Computed values

Task: estimate the r2SCAN+rVV10 result for CaAu₂SnS₄ [I222].
Answer: mean Bader charge (Ca) 1.56 e, mean Bader charge (Au) 0.08 e, mean Bader charge (Sn) 1.54 e and mean Bader charge (S) -0.82 e

Q: What does r2SCAN+rVV10 give for MnMo2Se4S2 [Cc]?
A: The hole density of states mass is 0.85 m_e, the effective density of valence states at 300 K is 2e+19 per cm³ and the distance to the next valence band of its spin is 0.11 eV.